Computed values

| Crystal | Space group | Theory | Result |
|---|---|---|---|
| Mg2Al2Te2Se3 | P-3m1 | r2SCAN+rVV10 | electron mass (in the ab plane) 0.27 m_e; electron mass (along c) 1.0 m_e |
| In2S5 | C2/c | r2SCAN+rVV10 | mean Bader charge (In) 1.33 e; mean Bader charge (S) -0.53 e |
| Ca2Sc2CBi2 | I4/mmm | DFT (r2SCAN) | reflectance (450 nm) 39 %; reflectance (550 nm) 42 %; reflectance (633 nm) 37 %; reflectance (650 nm) 37 % |
| NiPd(BO3)2 | R-3 | r2SCAN+U | mean spins with what they induce (Ni) 2 μB |